First-principles data

r2SCAN run on tetragonal AlAuCu2S4 (No. 121) finished: R at λ = 450 nm = 9 %, R at λ = 550 nm = 4 %, R at λ = 633 nm = 17 %, R at λ = 650 nm = 31 %
r2SCAN run on Hf6C3O2N (C2/m) finished: imaginary part of the dielectric constant due to interband transitions at 3 eV = 3.5, imaginary part of the dielectric constant due to interband transitions at 5 eV = 5.2
r²SCAN+rVV10 run on tetragonal BiLaS (No. 129) finished: avg. Bader vol. (La) = 22.2 Å³, avg. Bader vol. (Bi) = 31.5 Å³, avg. Bader vol. (S) = 29.5 Å³
r2SCAN run on hexagonal Ga3Ni2Sc3 (No. 189) finished: Fermi-level density of states = 0.61 per eV per atom